Calculated properties

According to DFT (r2SCAN), trigonal CuNi2Co7 in P3m1 (-1.2% uniaxial strain parallel to [0001]) has an average volume per atom of 11 Å^3/atom.